First-principles data

Al$_6$P$_2$NAs$_3$ [P31m, No. 157] / LDA / calculated band gap E$_g$ 0.61 eV
ZnCdMg$_2$O$_4$ [P4mm, No. 99], -0.8% strain applied along the [110] axis / PBE0@PBE / calculated band gap E$_g$ 2.73 eV